Calculated properties

* ordered In0.75Al0.25Bi (space group Pm, no. 6), keeping the In3AlSb4 lattice: MACE-MPA-0 (machine-learned potential) (remark: without LO-TO splitting) highest optical phonon frequency at Γ 288 cm^-1
* In2AlAs2Sb (space group I-4m2): DFT-r2SCAN (remark: without LO-TO splitting) highest optical phonon frequency at Γ 331 cm^-1
* Na2ZnO2 (space group Ibam): DFT-PBEsol (remark: without LO-TO splitting) highest optical phonon frequency at Γ 505 cm^-1
* YCu2Si2 (space group I4/mmm, no. 139): DFT-PBEsol (remark: without LO-TO splitting) highest optical phonon frequency at Γ 457 cm^-1
* Co2AlGe2 (space group P-3m1, no. 164), -2% biaxial strain parallel to (0001): DFT-HSE06 (remark: without LO-TO splitting) highest optical phonon frequency at Γ 385 cm^-1
* V2Se (space group P4/nmm): vdW-DF3-opt1 (remark: without LO-TO splitting) highest optical phonon frequency at Γ 324 cm^-1
* TiMoGe2Si2 (space group Amm2, no. 38), [001] axis strained uniaxially by -2%: DFT-PBEsol (remark: without LO-TO splitting) highest optical phonon frequency at Γ 342 cm^-1
* RuPt (space group P4/nmm, no. 129): DFT-PBEsol (remark: without LO-TO splitting) highest optical phonon frequency at Γ 238 cm^-1
* ordered PdNiGe0.5Si0.5 (space group P4mm, no. 99): MACE-MPA-0 (machine-learned potential) (remark: without LO-TO splitting) highest optical phonon frequency at Γ 395 cm^-1
* ordered CuSn0.5Ge0.5Te2 (space group Fmm2, no. 42), keeping the Na2SnGeTe4 lattice: DFT-PBEsol (remark: without LO-TO splitting) highest optical phonon frequency at Γ 172 cm^-1
* AlVO4 (space group P2/c): CHGNet 0.3.0 (machine-learned potential) (remark: without LO-TO splitting) highest optical phonon frequency at Γ 726 cm^-1
* Ti2Cu3 (space group C2/m, no. 12): DFT-PBEsol (remark: without LO-TO splitting) highest optical phonon frequency at Γ 297 cm^-1
* Mg2TiNbO6 (space group R3, no. 146): DFT-PBEsol (remark: without LO-TO splitting) highest optical phonon frequency at Γ 650 cm^-1
* pyrochlore-type scandium disilicate, P = 2 GPa: PET-OMAD-S+D3(BJ) (machine-learned potential) (remark: without LO-TO splitting) highest optical phonon frequency at Γ 876 cm^-1
* MgTe (space group P42/mnm): DFT-PBEsol (remark: without LO-TO splitting) highest optical phonon frequency at Γ 274 cm^-1
* RuPd2NiGe2 (space group P-4m2, no. 115), [001] axis strained uniaxially by +0.5%: PET-OMat-S (machine-learned potential) (remark: without LO-TO splitting) highest optical phonon frequency at Γ 271 cm^-1
* Rb2TlInBr4 (space group P2/m): MACE-MPA-0 (machine-learned potential) (remark: without LO-TO splitting) highest optical phonon frequency at Γ 86 cm^-1
* Ga2AlNP2 (space group I-4m2, no. 119): PET-OMAD-S (machine-learned potential) (remark: without LO-TO splitting) highest optical phonon frequency at Γ 508 cm^-1
* MgZn2Se3 (space group P-4m2, no. 115): DFT-PBEsol (remark: without LO-TO splitting) highest optical phonon frequency at Γ 341 cm^-1
* In2SnSe5 (space group P1, no. 1): DFT-r2SCAN (remark: without LO-TO splitting) highest optical phonon frequency at Γ 256 cm^-1
* WAlO4 (space group C2/m, no. 12), +0.5% biaxial strain parallel to (010): DFT-PBEsol (remark: without LO-TO splitting) highest optical phonon frequency at Γ 863 cm^-1
* Ag2CdGeSe2Te2 (space group C2, no. 5), [010] axis strained uniaxially by -1%: DFT-PBEsol (remark: without LO-TO splitting) highest optical phonon frequency at Γ 249 cm^-1
* Si3CGe2 (space group I-4m2, no. 119), ε = -3.6% along [110], all other strain components zero: DFT-r2SCAN (remark: without LO-TO splitting) highest optical phonon frequency at Γ 612 cm^-1
* CdHg3Zn2S6 (space group P3m1, no. 156): Stillinger-Weber (force field) (remark: without LO-TO splitting) highest optical phonon frequency at Γ 445 cm^-1
* ZrRuNiGa (space group F-43m, no. 216): MACE-MPA-0 (machine-learned potential) (remark: without LO-TO splitting) highest optical phonon frequency at Γ 197 cm^-1
* CaMg2Se3 (space group P-3m1, no. 164): MACE-MPA-0+D3(BJ) (machine-learned potential) (remark: without LO-TO splitting) highest optical phonon frequency at Γ 320 cm^-1
* ordered In0.8Ga0.2P0.4Sb0.6 (space group R3m, no. 160), keeping the In4GaAs2Sb3 lattice: DFT-PBEsol (remark: without LO-TO splitting) highest optical phonon frequency at Γ 292 cm^-1
* MgHgSn2As3P (space group P1), +2.25% biaxial strain in the (001) plane: DFT-PBEsol (remark: without LO-TO splitting) highest optical phonon frequency at Γ 328 cm^-1
* B19 VPt: DFT-r2SCAN (remark: without LO-TO splitting) highest optical phonon frequency at Γ 257 cm^-1
* ordered Cd0.25Zn0.75Se0.5Te0.5 (space group Cm, no. 8), biaxially strained by +3.6% in the (001) plane, cell otherwise fixed: DFT-r2SCAN (remark: without LO-TO splitting) highest optical phonon frequency at Γ 182 cm^-1
* Ba2TiFeO6 (space group Fm-3m, no. 225): DFT-PBEsol (remark: doubtful; without LO-TO splitting) highest optical phonon frequency at Γ 692 cm^-1
* MgInAlO4 (space group R3m): DFT-r2SCAN (remark: without LO-TO splitting) highest optical phonon frequency at Γ 730 cm^-1